DFT results

DD-PBE0 on HSE06 geometries run on monoclinic HfO₂ (space group P2₁/c), (Lu_Hf–Ti_Hf) defect complex, charge 0, spin 1/2, about C1 symmetry, nucleus: Lu with 7 O at 2.14 to 2.33 Å, part of the defect, 3.91 Å from the atom with the most spin finished: net spin within the atom's Voronoi cell = 0.000 electrons
r²SCAN on HSE06 geometries run on 4H-SiC (space group P63mc), vanadium (V, which isn't a vacancy) on Si's site next to a vacancy of C, 4H polytype, charge -2, spin 1/2, on the hexagonal site of C and the quasi-cubic site of Si, about Cs symmetry, nucleus: C with 4 Si at 1.88 to 1.91 Å, 2.85 Å from the atom with the most spin finished: net spin within the atom's Voronoi cell = -0.010 electrons